DFT results

According to PBE, spinel trizirconium tetranitride has a hole mass (harmonic mean over directions) of 0.643 m_e.
At the r2SCAN+rVV10 level, AlBN2 (Pmm2) shows a hole mass (harmonic mean over directions) of 1.774 m_e.
At the SCAN level, In₂Sc₄GaN₇ (Imm2) shows a hole mass (harmonic mean over directions) of 0.637 m_e.
According to MS2, Sn₃SiC₄ (P4̄3m) (+1% equibiaxial strain in (001), other strain components zero) has a hole mass (harmonic mean over directions) of 0.500 m_e.
At the LDA level, Ga₂AlAs₃ (P3m1) shows a hole mass (harmonic mean over directions) of 0.143 m_e.
According to r2SCAN, SnSi₆C₇ (R3m) (pressurized to 2 GPa) has a hole mass (harmonic mean over directions) of 0.605 m_e.
At the rVV10 level, GeScSb₃S₇ (P3m1) shows a hole mass (harmonic mean over directions) of 0.941 m_e, a shear modulus (Hill average) of 22.93 GPa, a Young's modulus (Hill average) of 57.98 GPa, an elastic constant C11 of 97.48 GPa and an elastic constant C12 of 32.19 GPa.
According to r2SCAN, In₂GaAlS₆ (P6̄m2) has a hole mass (harmonic mean over directions) of 1.032 m_e.
At the GLLB-SC level, CdCl2 (R-3m) (remark: doubtful) shows a hole mass (harmonic mean over directions) of 1.755 m_e.
According to PBEsol, cubic BaTiO3 (Pm-3m) (-1.5% biaxial strain in the (001) plane) (remark: doubtful) has a hole mass (harmonic mean over directions) of 1.107 m_e.
According to PBE, SrAl2ZrO6 (Imm2) (+0.8% biaxial strain in the (001) plane) (remark: doubtful) has a hole mass (harmonic mean over directions) of 1.287 m_e.
At the r2SCAN+rVV10 level, In₆AlAs₇ (I4̄m2) shows a hole mass (harmonic mean over directions) of 0.073 m_e.